Calculated properties

## SrCaAuAl (space group Amm2)
HSE results
remark: doubtful: it includes the strain energy of another functional's geometry
formation energy: -0.45 eV/atom

## Ag5Cu2 (space group C2/m)
r2SCAN+D4 results
remark: doubtful: it includes the strain energy of another functional's geometry
formation energy: 0.07 eV/atom

## InAl2GaAs2Sb2 (space group Cm)
PET-OMat-S (machine-learned potential) results
formation energy: -0.22 eV/atom

## Co3NiSe8 (space group C2/m)
DFT-LDA results
remark: doubtful: it includes the strain energy of another functional's geometry
formation energy: -0.27 eV/atom

## BiIn2Sb3Te9 (space group Cm)
r2SCAN+D3(BJ)-ATM results
remark: doubtful: it includes the strain energy of another functional's geometry
formation energy: -0.23 eV/atom

## NbTeSe (space group Cm)
r2SCAN+D3(BJ)-ATM results
formation energy: -0.75 eV/atom

## Mg4CeNdSi4 (space group I4/mmm)
SevenNet-0 (machine-learned potential) results
formation energy: -0.45 eV/atom

## Ba5V5O14 (space group P-3m1)
DFT-LDA results
remark: doubtful: it includes the strain energy of another functional's geometry
formation energy: -3.14 eV/atom